DFT results

With HSE06 on r2SCAN geometries, we obtain for an O atom (bonded to 1 In and 2 Ga; 3.97 Å from the defect) at interstitial H (charge -1; as a hydroxyl; nearest metals Ga at 2.5 Å, Ga at 2.5 Å, Ga at 2.8 Å, Ga at 2.9 Å and In at 3.0 Å) in a-InGaZnO$_4$ (remark: such values missed their lab check; a learned potential made the glass; metals trap two of the electrons, and in HSE06 such forms are almost never as stable as charge +1; includes a lasting rearrangement of the glass) a ¹⁷O quadrupole coupling constant (C_Q) of 5.49 MHz.